PtPdNi2Si4 in No. 6, biaxial ε_∥ = -1.2%, (010) plane; DFT-PBE; longest center-to-vertex distance in the Si coordination polyhedron: 2.642 Å; out-of-plane strain ε_⊥ for the (010) orientation: 1.695 %
GeSiO4 in No. 18, under an applied pressure of 2 GPa; DFT-PBE; longest center-to-vertex distance in the Si coordination polyhedron: 1.842 Å; volumetric strain: -0.758 %
HfTiSi4 in No. 38, biaxial ε_∥ = -1.5%, (010) plane; DFT-PBE; longest center-to-vertex distance in the Si coordination polyhedron: 2.795 Å; out-of-plane strain ε_⊥ for the (010) orientation: 1.103 %
Ge5Si9 in No. 5, biaxial ε_∥ = +0.8%, (001) plane; DFT-PBE; longest center-to-vertex distance in the Si coordination polyhedron: 2.447 Å; out-of-plane strain ε_⊥ for the (001) orientation: -0.449 %
SnSiSe4 in No. 5, biaxial ε_∥ = +1%, (001) plane; DFT-PBEsol; longest center-to-vertex distance in the Si coordination polyhedron: 2.301 Å; out-of-plane strain ε_⊥ for the (001) orientation: -0.617 %
GeSi3O8 in No. 71, biaxial ε_∥ = +1.5%, (010) plane; DFT-PBEsol; longest center-to-vertex distance in the Si coordination polyhedron: 1.902 Å; out-of-plane strain ε_⊥ for the (010) orientation: -0.494 %
VSi in No. 38, uniaxially strained by -0.5% along [001]; DFT-PBE; longest center-to-vertex distance in the Si coordination polyhedron: 2.999 Å
GeSiCSn in No. 6, biaxial ε_∥ = -1.5%, (010) plane; DFT-PBEsol; longest center-to-vertex distance in the Si coordination polyhedron: 1.884 Å; out-of-plane strain ε_⊥ for the (010) orientation: 0.894 %